DFT results

We ran r2SCAN+rVV10 on the reaction Cr(CO)6 → Cr(CO)5* + CO (neutral ligand's displacement) on α-cristobalite SiO2(101) with 4.9 single Si-OH groups per nm² (1.63 nm² surface cell) and found that its ZPE contribution to the surface reaction barrier Ea, referenced to the adsorbed reactant is -0.07 eV, its ZPE(TS) − ZPE(separated reactants) is -0.05 eV, its zero-point vibrational contribution to ΔE_ads in the pre-reaction state is 0.02 eV and its ZPE correction to the reaction energy, separated reactants → separated products is -0.06 eV.

When the etch step (*N)3SiF + HF(g) → (*N)2SiF2 + *NH (HF breaking the Si-N back bond, with a neighbouring group of the surface as the proton's relay) on a-Si3N4 with 4.3 NH2/nm² and 4.3 NH/nm² (Si site with initial bond lengths Si-F 1.61 Å and Si-N 1.74, 1.74, 1.75 Å, breaking the 1.74 Å bond, 1.16 nm² cell) is calculated with r2SCAN+rVV10 (remark: a proton is already shared or passed in the adsorbed state; one patch of a glass that a learned potential made; one site of one small amorphous model; the saddle covers only a later part of the step; the surface is metastable, as it has a lower form), the zero-point contribution to the activation barrier measured from the adsorbed reactant is -0.09 eV.

We ran r2SCAN+rVV10 on the reaction SiCl4(g) + H* → SiCl3* + HCl(g) (exchange with a surface group; the two bonds swap partners) at a surface Si atom on hydrogen-passivated silicon (001) surface with 2×1 periodicity (2.36 nm² surface cell) and found that its ZPE contribution to the surface reaction barrier Ea, referenced to the adsorbed reactant is -0.07 eV, its ZPE(TS) − ZPE(separated reactants) is -0.06 eV, its zero-point vibrational contribution to ΔE_ads in the pre-reaction state is 0.01 eV and its ZPE correction to the reaction energy, separated reactants → separated products is -0.05 eV.